DFT results

PBE run on Cr2LaO6Y [R3] finished: calculated band gap E_g = 1.49 eV
HSE06@PBE run on AlGa3N4 [P3m1], -0.5% biaxial strain in the (0001) plane finished: calculated band gap E_g = 3.87 eV; vs measured: Al0.25Ga0.75N (alloy, amorphous): optical gap = 4.1 eV (film, from transmission cutoff near 300 nm, UV-visible transmission)
r2SCAN run on AuGaSi [F-43m] finished: calculated band gap E_g = 0.00 eV
PBEsol run on zinc sulfide [P63mc], at 12 GPa, started as wurtzite finished: calculated band gap E_g = 2.68 eV; vs measured: ZnS (2H, P63mc) at ambient pressure: band gap = 3.91 eV (2 K, gap at Gamma)
RPBE run on Al2GaO6Sc [R3] finished: calculated band gap E_g = 4.24 eV
HSEsol run on cobalt chloride, atomically thin sheet, +2% uniaxial strain in its plane, at right angles to a shortest lattice vector (remark: doubtful: the step to a band edge, which was taken from another method's bands, may not hold here) finished: calculated band gap E_g = 3.94 eV
PBEsol run on Hf2O8ScTa [I-4] finished: calculated band gap E_g = 3.70 eV
AM05 run on TiO2 [P6222] finished: calculated band gap E_g = 3.42 eV; vs measured: TiO2 (phase not stated): band gap = 3.2 eV